Calculated properties

- S3 Sb1 Sc1 [R$\bar{3}$, #148]: r2SCAN+rVV10 net magnetic moment μ 0.00 μ_B/atom
- BaPdSc$_{2}$O$_{6}$ (barium palladium scandium oxide) [P2$_{1}$/c, #14]: r2SCAN+rVV10 cell volume per atom 13.6 A^3/atom
- zirconium nitride(20$\bar{2}$3) [P6$_{3}$/mmc, #194]: PBEsol (remark: perhaps lowered by a distortion) E$_{surf}$ 1.99 J/m2
- Ca$_{5}$La$_{2}$Mn$_{8}$O$_{24}$ (calcium lanthanum manganese oxide) [Pm, #6]: r2SCAN+U density 5.16 g cm⁻³
- BaAg [Cmcm]: r²SCAN net magnetic moment μ 0.00 μ_B/atom
- Al$_{2}$W$_{3}$N$_{6}$ (aluminum tungsten nitride) [P6$_{3}$/mcm, #193]: r²SCAN bulk modulus 301 GPa
- Hf-Nb-Fe compound HfNb$_{3}$Fe$_{8}$ [P3m1, #156]: r²SCAN formation enthalpy -0.07 eV/atom
- SmBiO$_{4}$ (samarium bismuth oxide) [P2$_{1}$/c, #14]: r²SCAN shear modulus G 76 GPa, tensile modulus 196 GPa
- Ru$_{2}$VO$_{6}$ (ruthenium vanadium oxide) [P2$_{1}$/c, #14]: r2SCAN+U formation enthalpy -1.67 eV/atom
- Al1 As3 Cd1 Ge1 [P222$_{1}$, #17]: r2SCAN+rVV10 formation enthalpy -0.28 eV/atom
- MnCrOF2 [Ibca]: r2SCAN+U cell volume per atom 12.5 A^3/atom
- Pd2MnGa [I4/mmm]: r²SCAN bulk modulus 152 GPa